Computed values

Formula, Symmetry, Theory, Theoretical band gap [eV]
CaS₂C₂O₆Br₆, #148, HSE06+D3(BJ), 4.5
Sc₃Cu₂Zn, #123, HSE06, 0.0